First-principles data

Ag1 K1 Mg1 S2 (space group P2/c) / SevenNet-l3i5 (machine-learned potential) / heat of formation -1.00 eV atom⁻¹